Simulation summary

HSE06 ΔSCF gives a Si atom (bonded to 1 S at 2.12 Å and 3 Si at 2.33 to 2.40 Å; bonded to the added S; 0.8 Å into the Si from the interface) at a Si dangling bond (backed by three Si, a model of the Pb1 centre) with added SH (charge 0; 0.4 Å into the amorphous SiO2 from the interface) in a stack of SiO2-covered Si(001) (remark: atoms' shifts narrowly missed their lab check; one small model of the interface; the frozen core made Si's shifts 12% too large in test molecules) a Si 2p core-level binding-energy shift ΔEB from the average peak position inside the pristine silicon of 0.48 eV.
ωB97M(2)//PBE0-D3(BJ) gives the gas-phase reaction Ti(iBu)(NMe2)3 → TiH(NMe2)3 + Me2C=CH2 (remark: not checked against measurements) a HTS − H_reactants at 298 K, single step of 135.9 kJ/mol.
r²SCAN-D4//PBE0-D3(BJ) predicts that the gas-phase reaction MoO2(NEtMe)2 → MoO2(NEtMe) + NEtMe (remark: not checked against measurements) has a ΔH_diss(298 K) of the bond of 314.1 kJ/mol.
r²SCAN+rVV10 with HSE06 band edges predicts that a substitutional C impurity at the Sb site (C_Sb) in zinc-blende GaSb in F-43m, #216 (at the chemical-potential limit giving the lowest formation energy, Δμ(C) = 0 eV, Δμ(Sb) = -0.42 eV (elemental references)) (remark: an unsure finite-size correction; the defect may not keep this charge in a larger cell; not checked against measurements) has a formation energy E_f of the defect with charge -2 for a Fermi level at the top of the valence band of 3.84 eV.
DFT (PBEsol) predicts that substitutional Al on the Cu sublattice paired with a single Cu vacancy in tetragonal Al2Cu in I4/mcm, #140 (remark: the same calculation in r2SCAN missed its lab check on diffusion in compounds) has an effective defect formation energy in the stoichiometric compound at 300 °C of 1.45 eV.
transition-state theory on r²SCAN+rVV10 (no better than guessing on published processes) predicts that the initial uptake of dicarbonyl(methylcyclopentadienyl)(nitrosyl)molybdenum with no inhibitor on bare Mo(110) versus amorphous SiO2 with 4.1 OH per nm² (precursor at 10 Pa) (remark: this method missed its lab check on sticking probabilities; first steps on ideal surfaces, not a film's selectivity; one patch of a glass that a learned potential made; the slab has a lower form; this approach missed its lab check on selectivity; uptake on Mo(110) may be too high) has a log10(R_Mo(110)/R_SiO2) for uptake at 150 °C of 13.4, a log10(R_Mo(110)/R_SiO2) for uptake at 250 °C of 11.8 and a log10(R_Mo(110)/R_SiO2) for uptake at 350 °C of 10.7.
hybrid DFT (HSE06) predicts that Zn/Ti co-substituted wurtzite Al0.67Sc0.33N with cation-site fractions of 8.33% Zn and 8.33% Ti (fully relaxed, single Al24Sc16Ti4Zn4N48 SQS, single domain) (remark: the same calculation in r2SCAN+rVV10 missed its lab check; uncertain, as one strain is very soft; functionals disagree widely) has a piezoelectric strain constant d33 of 38.6 pm/V.
ωB97X-D3(BJ) gives the gas-phase Pt(CH2CHCH2)2 + NH3 → PtH(CH2CHCH2)2(NH2) oxidative addition transition state (on the S = 0 spin surface) a bond-breaking N···H distance of 1.79 Å, an order of the breaking nitrogen-hydrogen bond from Mayer analysis of 0.27, a forming Pt–N bond length of 2.02 Å, a Mayer bond order of the forming Pt-N bond of 0.79, a forming Pt–H bond length of 1.54 Å and a Mayer bond order of the forming Pt-H bond of 0.78.